Simulation summary

Al(CH₃)₂Br(a) → Al(CH₃)Br(a) + CH₃(a), Al₃Sc(111), Al/Sc termination by rev-vdW-DF2 → Al-C bond length in the transition state (breaking bond) 2.37 Å, absolute value of the transition-state imaginary frequency, frozen slab 148 cm-1, Bader charge on the adsorbate in the transition state (net) -1.02 e, zero-point energy contribution to the forward activation barrier -0.03 eV
surface reaction Al(CH₃CH(CH₂)CH₃)(ads) + H(ads) → Al(ads) + CH₃CH(CH₃)CH₃(ads) on IrAl(110) with Al/Ir termination by rev-vdW-DF2 → Al-C bond length in the transition state (breaking bond) 2.17 Å, d_TS(C-H), forming bond 1.42 Å, absolute value of the transition-state imaginary frequency, frozen slab 1257 cm-1, Bader charge on the adsorbate in the transition state (net) 1.23 e, zero-point energy contribution to the forward activation barrier -0.03 eV
dissociation step *Al(CH₃)₃F → *Al(CH₃)₂F + *CH₃ on the (0001) facet of Ru by rev-vdW-DF2 (remark: a reactant or product has no intact minimum) → Al-C bond length in the transition state (breaking bond) 2.85 Å, absolute value of the transition-state imaginary frequency, frozen slab 112 cm-1, Bader charge on the adsorbate in the transition state (net) -0.05 e, zero-point energy contribution to the forward activation barrier -0.01 eV
formation of CH₄* and Al* from Al(CH₃)* and H* on Mo(321) by rev-vdW-DF2 (remark: a lower path, on which other bonds change too, may exist) → Al-C bond length in the transition state (breaking bond) 2.18 Å, d_TS(C-H), forming bond 1.49 Å, absolute value of the transition-state imaginary frequency, frozen slab 1386 cm-1, Bader charge on the adsorbate in the transition state (net) 0.42 e, zero-point energy contribution to the forward activation barrier -0.04 eV
reaction Al(CH3CH(CH2)CH3)(CH2CHCH2)* → Al(CH3CH(CH2)CH3)* + CH2CHCH2* on Al/Co-terminated CoAl(110) by rev-vdW-DF2 → Al-C bond length in the transition state (breaking bond) 3.38 Å, absolute value of the transition-state imaginary frequency, frozen slab 35 cm-1, Bader charge on the adsorbate in the transition state (net) 0.41 e, zero-point energy contribution to the forward activation barrier -0.02 eV
the reaction Al(CH3CH(CH2)CH3)* + H* → Al* + CH3CH(CH3)CH3* on Al/Ni-terminated NiAl(110) by rev-vdW-DF2 → Al-C bond length in the transition state (breaking bond) 2.25 Å, d_TS(C-H), forming bond 1.45 Å, absolute value of the transition-state imaginary frequency, frozen slab 1236 cm-1, Bader charge on the adsorbate in the transition state (net) 0.60 e, zero-point energy contribution to the forward activation barrier -0.04 eV
Al(C₂H₅)₃F(a) → Al(C₂H₅)₂F(a) + C₂H₅(a), RhAl(110), Al/Rh termination by rev-vdW-DF2 → Al-C bond length in the transition state (breaking bond) 3.16 Å, absolute value of the transition-state imaginary frequency, frozen slab 114 cm-1, Bader charge on the adsorbate in the transition state (net) -0.41 e, zero-point energy contribution to the forward activation barrier -0.02 eV
reaction Al(CH3CH(CH2)CH3)2* → Al(CH3CH(CH2)CH3)* + CH3CH(CH2)CH3* on Al-terminated RuAl(100) by rev-vdW-DF2 → Al-C bond length in the transition state (breaking bond) 3.29 Å, absolute value of the transition-state imaginary frequency, frozen slab 31 cm-1, Bader charge on the adsorbate in the transition state (net) -1.13 e, zero-point energy contribution to the forward activation barrier -0.04 eV